{"formula": "vacancy-ordered double perovskite K2SnCl6", "sg": "Fm-3m, No. 225", "case": "biaxial ε∥ = +2%, (001) plane", "xc": "DFT-LDA", "energy difference ΔE with respect to the unstrained lattice [meV atom⁻¹]": 1.725, "average in-plane normal stress (+ tensile, − compressive) [GPa]": 0.508}
{"formula": "rhombohedral Cu2TeI6", "sg": "R-3, No. 148", "xc": "rVV10", "compression modulus [GPa]": 19}